{"formula": "Cr6HoGe6", "sg": "Amm2", "xc": "DFT-r2SCAN", "E_form [eV atom⁻¹]": -0.19}
{"formula": "CdMn(CO3)2", "sg": "R-3", "xc": "r2SCAN+U", "E_form [eV atom⁻¹]": -1.73}
{"formula": "BiK4H", "sg": "Cmcm", "xc": "r2SCAN+rVV10", "E_form [eV atom⁻¹]": -0.42}
{"formula": "PdNi2F6", "sg": "P42/mnm", "xc": "r2SCAN+U", "E_form [eV atom⁻¹]": -2.00}
{"formula": "BiLa3O", "sg": "Pm-3m", "xc": "r2SCAN+rVV10", "E_form [eV atom⁻¹]": -1.71}
{"formula": "In2PtNiBa", "sg": "P4/nmm", "xc": "DFT-r2SCAN", "E_form [eV atom⁻¹]": -0.52}
{"formula": "GaInNa2O4", "sg": "P2/m", "xc": "DFT-r2SCAN", "E_form [eV atom⁻¹]": -1.93}
{"formula": "Al3RuHf2", "sg": "P63/mmc", "xc": "DFT-r2SCAN", "E_form [eV atom⁻¹]": -0.65}